DFT-PBEsol predicts that ordered Ga0.5Al0.5N (space group P3m1) (P3m1 order with 50% unlike pairs) has an energy relative to the P3m1 ordering with 33% unlike pairs of 1.107 meV/atom.